We ran HSE06+D3(BJ) on HfTe2 (P-3m1) (under an applied pressure of 1 GPa) (remark: without LO-TO splitting) and found that its ω_max(Γ) is 202 cm-1. When FeRuSi8 (Cmmm) is calculated with DFT-LDA, the average DOS within approximately ±0.2 eV of the Fermi level is 0.357 states/eV per atom. We ran DFT (PBEsol) on In7Zn2 (P-31m) (at the lattice parameters of In7Pb2) and found that its lowest zone-center optical phonon frequency (negative if imaginary) is -26.30 cm-1. We ran r2SCAN meta-GGA on AgAlSnS4 (I-4) (on the lattice of AgAlSnSe4) and found that its static dielectric constant ε_0 is 8.8.